formula	case	functional	remark	thermodynamic charge-state transition energy (-1/-2) measured from the valence band top of 4H-SiC [eV]
V_C near the interface of 4H-SiC with SiO2 on both polar c-plane faces	3.1 Å into 4H-SiC from interface 2 (C face, (000-1), 4H-SiC/SiO2), site bonded to 4 Si	HISS	one site in one model; involves a charge that breaks a bond of the interface's own; the same calculation in HSE06 missed its lab check	3.25